HSE06 on r2SCAN geometries predicts that an O atom (bonded to 1 Ga and 3 Zn at 1.90 to 2.13 Å) in a-InGaZnO (In:Ga:Zn = 1:1:4) (defect-free, melt-quenched sample 1) (remark: such values missed their lab check; a learned potential made the glass) has a ¹⁷O quadrupole coupling C_Q (eQV_zz/h) of -2.36 MHz. scalar-relativistic CCSD(T) gives an isolated He⁰–Te⁰ atom pair (lowest-energy state found, with respect to the isolated atoms) (remark: not checked against measurements) an interaction energy ΔE_int at 0.35 Å of 624.5 eV, an interaction energy ΔE_int at 0.4 Å of 444.9 eV, an interaction energy ΔE_int at 0.45 Å of 327.2 eV, an interaction energy ΔE_int at 0.5 Å of 247.5 eV, an interaction energy ΔE_int at 0.6 Å of 149.7 eV and an interaction energy ΔE_int at 0.7 Å of 93.01 eV. HSE06 (partly with r2SCAN force constants) + T-matrix and Boltzmann transport predicts that Ir on Ga's site in wurtzite GaN [P63mc] (charge +2, no free-carrier scattering, 1e20 defects/cm³, averaged over directions) (remark: the same calculation in r2SCAN missed its lab check on dopants that give free carriers; the defect's scattering is probably a little low; from a small supercell, whose images affect the defect strongly) has a lattice thermal conductivity suppression (1 − κL/κL,0) at 300 K of 63 % and a defect contribution to the thermal resistivity at 300 K of 7.3 m K/kW. DD-PBE0 on r2SCAN+rVV10 geometries predicts that SrTiO₃ with the perovskite structure (Cc phase under +2% (110) epitaxial strain) (remark: not checked against measurements) has a calculated energy band gap of 3.68 eV.